Formula  Space group  System  Method  Remark  Result
N dangling bond bonded to two Si, close to the interface of Si3N4 on (001) Si  -  3.0 Å into the amorphous Si3N4 from interface 1, total charge 0, reaction: N• + H2 → N-H + H  r2SCAN + harmonic transition-state theory  one path at one site in one model; the released atom ends up bonded, not free; an end point may not be fully relaxed; only H's modes are counted; no tunnelling; not checked against measurements  hydrogen/deuterium rate ratio of the back reaction at 125 °C 4.3; hydrogen/deuterium rate ratio of the back reaction at 400 °C 2.4
alpha-Al2O3  R-3c, No. 167  Ca_{Al}, in its lowest form at each charge  HSE06  the supercell may bias an open shell's anisotropy; not checked against measurements  lowest principal value of the elastic dipole tensor for q = +1, E_F = E_VBM (positive = expansive) 16.3 eV; intermediate principal component of the defect elastic dipole in charge state +1, Fermi energy at the valence-band maximum, positive for a defect that expands the host 21.7 eV; largest principal value of the elastic dipole tensor in charge state +1 with the Fermi level at the VBM (positive for lattice expansion) 27.1 eV
HF adsorbed on α-cristobalite SiO2(101) with 4.9 Cl per nm²  -  coverage 0.61 per nm², intact  r2SCAN+rVV10  -  shortest hydrogen bond donated by the adsorbate's F-H group, H···O distance 1.92 Å; largest Δd(F-H) on adsorption 0.010 Å
the reaction SiH3OH* → SiH2OH* + H* on Mo(111)  -  -  harmonic transition-state theory on rev-vdW-DF2  this method missed its lab check on barriers; it probably has a faster way to split  200 °C forward rate constant, log10(k/s⁻¹) 12.9; 300 °C forward rate constant, log10(k/s⁻¹) 12.9; 400 °C forward rate constant, log10(k/s⁻¹) 12.9; log10 of the backward rate constant in site⁻¹ s⁻¹ at 300 °C and unit coverages 0.4; log₁₀ of the surface reaction probability per collision from the gas phase at 300 °C 0.0
6-atom Al nanocluster on the (0001) face of 4H-SiC, with one hydrogen atom bound to each outermost silicon atom  -  unreacted with the surface  HSE06+D3(BJ)//r2SCAN+rVV10  the same calculation in r2SCAN+rVV10 missed its lab check; a larger cell may hold a lower, longer shape  energy of the heaped or upright form less the flat-lying form -0.79 eV
hydrolytic Si–Si scission of SiH2(OH)-Si(GeH3)3, a cluster model for SiGe, in water  -  3 further explicit waters, in pure water, an alternative to the lowest path found, associative path  LC-ωPBE-D3(BJ)/SMD//B3LYP-D4  this method missed its lab check  effective activation Gibbs energy at 25 °C (maximum rise above the lowest preceding minimum, reactants included) 102.7 kJ mol⁻¹
rhombohedral InGaZnO4 (R3m) with Ce substituting for 25% of the Ga (3.1×10²¹ dopants per cm³)  -  crystal with Ga and Zn in separate layers, periodic array of neutral dopants, at the undoped r2SCAN lattice, no spin-orbit coupling  LAK on r2SCAN geometries  the same calculation in HSE06 missed its lab check; dopant states pin the Fermi level, so the carrier count is an estimate  band-filling shift of the absorption edge for as many electrons in the rigid bands of the dopant-free host 0.684 eV; Drude effective mass of the dopant-free host with as many conduction electrons, modelled with rigid bands 0.345 m_e; unscreened plasma energy of the undoped host in the rigid-band approximation at the same electron concentration 1.26 eV
AlN  -  S interstitial migration, path: the lowest for long-range travel, charge 0  PBEsol  not checked against measurements  barrier height for migration 1.19 eV; migration volume (positive if pressure raises the barrier) 0.8 Å3; ∂E_m/∂ε_biax in the (001) plane, tensile strain positive -54 meV/%; smallest signed change in migration barrier per unit tensile strain over all orientations, uniaxial stress along [100] -60 meV/%; maximum strain derivative of the migration barrier over orientations, uniaxial stress along [100] (tensile strain positive) 64 meV/%
SiI2CH2CHCH2* → SiICH2CHCH2* + I* on the Ni/Si-terminated NiSi(010) surface (lattice parameters b < a < c)  -  -  harmonic transition-state theory on RPBE//rev-vdW-DF2  -  200 °C forward rate constant, log10(k/s⁻¹) 8.9; 300 °C forward rate constant, log10(k/s⁻¹) 9.5; 400 °C forward rate constant, log10(k/s⁻¹) 9.9; log10 of the backward rate constant in site⁻¹ s⁻¹ at 300 °C and unit coverages 7.1
SiFI2* → SiFI* + I* step on the Si-terminated IrSi(011) slab (axes b < a < c)  -  -  harmonic transition-state theory on r2SCAN+rVV10//rev-vdW-DF2  the same calculation in rev-vdW-DF2 missed its lab check on barriers; the saddle has no imaginary mode on a rigid slab  200 °C forward rate constant, log10(k/s⁻¹) 11.0; 300 °C forward rate constant, log10(k/s⁻¹) 11.2; 400 °C forward rate constant, log10(k/s⁻¹) 11.4; log10 of the backward rate constant in site⁻¹ s⁻¹ at 300 °C and unit coverages 4.7
model native oxide of Cu: Cu2O(100), bridging OH coverage 5.6 per nm²  -  reaction O-H* + Hf(NMe2)4 → O-Hf(NMe2)3* + HNMe2 (Hf(NMe2)4 = tetrakis(dimethylamido)hafnium) at a full inhibitor layer of bis(dimethylamino)dimethylsilane (bound by SiMe2(NMe2)2 + H* → SiC4H12N* + C2H7N; 1.4 per nm²), less one molecule per cell,, 1.43 nm² cell, gas at 10 Pa  transition-state theory on r2SCAN+rVV10  not checked against measurements; an unconfirmed saddle; the separated products may be too high; with estimated vibrations  log₁₀ of the net reaction rate per surface site (s⁻¹) at 150 °C, side reactions ignored 4.1; log₁₀ of the net reaction rate per surface site (s⁻¹) at 250 °C, side reactions ignored 4.1; log₁₀ of the net reaction rate per surface site (s⁻¹) at 350 °C, side reactions ignored 4.0
gas-phase reaction Ru(Me-amd)3 → Ru(Me-amd)2 + Me-amd  -  Me-amd: N,N'-dimethylacetamidinato  a collision-limit estimate on r2SCAN-D4//PBE0-D3(BJ)  not checked against measurements  upper bound on log10(k∞/s⁻¹) at 200 °C -9.4; upper bound on log10(k∞/s⁻¹) at 300 °C -4.0; upper bound on log10(k∞/s⁻¹) at 400 °C -0.3
rutile cell of 8 TiO2 formula units with substitution of 1 Ta for Ti and 1 N for O  -  lowest arrangement found, stress-free, space group Cm, the ideal rutile cell's axes a ≤ b, single domain at 0 K and fixed strain  PBEsol  the same calculation in r2SCAN+rVV10 missed its lab check; the cell is polar, so this may be a frozen ferroelectric's response; undoped rutile TiO2 comes out much too soft  differential permittivity along c averaged over fields from −1 to +1 MV/cm 202; change in c-axis polarization on applying 1 MV/cm along c with the stiffer polarity 14.64 μC/cm²; W_st at 1 MV/cm (along c, stiffer sense) 6.54 J/cm³; ΔP_c at 1 MV/cm (E ∥ c, softer sense) 20.88 μC/cm²; W_st at 1 MV/cm (field along the softer of ±c) 9.53 J/cm³
surface reaction Ta(CH3CH(CH2)CH3)(CH3)3Cl(ads) + H(ads) → Ta(CH3)3Cl(ads) + CH3CH(CH3)CH3(ads) on aluminum-terminated Al3Ta(110)  -  -  RPBE//rev-vdW-DF2  a lower minimum lies just before the saddle  reaction barrier referenced to the separately adsorbed reactants 0.41 eV
β-Ga2O3  C2/m  vacancy of Ga, charge -2, spin 1/2, on the Ga site with 4 O at a mean 1.84 Å, about Cs symmetry, nucleus: Ga with 6 O at 1.92 to 2.05 Å, part of the defect, 3.64 Å from the atom with the most spin  r2SCAN on HSE06 geometries  the state is in doubt  ⁶⁹Ga quadrupole coupling constant 15.2 MHz; Voronoi spin population of the atom 0.000 electrons
Zr(NEtMe)4 adsorbed on bare MgO(100)  -  coverage 0.71 per nm², intact  RPBE-D3//r2SCAN+rVV10  not checked against measurements  electronic adsorption energy ΔE_ads, exothermic negative -2.13 eV